Formula  Symmetry  System  Method  E_g of the adopted band structure in HSE06 with spin-orbit interaction [eV]
AgZn2GaTe4  I-42m  temperature: 600, bands: hse06, carriers: holes, doping: 19  r2SCAN's bands fitted to HSE06's (with spin-orbit coupling)  1.42
Cu2SO4 (cuprous sulfate)  Fddd  temperature: 600, bands: hse06, carriers: holes, doping: 19  r2SCAN's bands fitted to HSE06's (with spin-orbit coupling)  2.95
GeSbSe  Pnna  temperature: 600, bands: hse06, carriers: electrons, doping: 19  r2SCAN's bands fitted to HSE06's (with spin-orbit coupling)  1.66
InTe (indium monotelluride)  P6_3/mmc  temperature: 600, bands: hse06, carriers: holes, doping: 19  r2SCAN's bands fitted to HSE06's (with spin-orbit coupling)  0.70
Na-In-Al-Sn compound Na2InAlSn4  P2_1  temperature: 900, bands: hse06, carriers: electrons, doping: 19  r2SCAN's bands fitted to HSE06's (with spin-orbit coupling)  0.59
SnZn2SiAs4  I-42m  temperature: 900, bands: hse06, carriers: electrons, doping: 19  r2SCAN's bands fitted to HSE06's (with spin-orbit coupling)  0.72
CuPt-ordered Ga2AsP  -  -  r2SCAN's bands fitted to HSE06's (with spin-orbit coupling)  1.77
Hf2ZrN4  Cmcm  -  r2SCAN's bands fitted to HSE06's (with spin-orbit coupling)  0.74
copper molybdenum oxide (Cu2MoO4)  C2/c  temperature: 900, bands: hse06, carriers: electrons, doping: 19  r2SCAN's bands fitted to HSE06's (with spin-orbit coupling)  2.36
mercury tungsten molybdenum selenide (Hg2W3MoSe8)  P-3m1  temperature: 600, bands: hse06, carriers: electrons, doping: 19  r2SCAN's bands fitted to HSE06's (with spin-orbit coupling)  0.83
BaLi2SiSe4  I-42m  temperature: 300, bands: hse06, carriers: holes, doping: 19  r2SCAN's bands fitted to HSE06's (with spin-orbit coupling)  2.81
CdBeSi2P4  I-4  -  r2SCAN's bands fitted to HSE06's (with spin-orbit coupling)  2.01
zinc antimonide (ZnSb2)  Pna2_1  temperature: 600, bands: hse06, carriers: electrons, doping: 19  r2SCAN's bands fitted to HSE06's (with spin-orbit coupling)  1.17
Ag2GeTeSe2  Cmc21  temperature: 600, bands: hse06, carriers: holes, doping: 19  r2SCAN's bands fitted to HSE06's (with spin-orbit coupling)  0.80
Sc2O3 (scandia)  R-3c  temperature: 900, bands: hse06, carriers: electrons, doping: 19  r2SCAN's bands fitted to HSE06's (with spin-orbit coupling)  6.02
cesium palladium tin selenide (Cs2Pd3SnSe6)  R-3m  temperature: 300, bands: hse06, carriers: holes, doping: 19  r2SCAN's bands fitted to HSE06's (with spin-orbit coupling)  1.52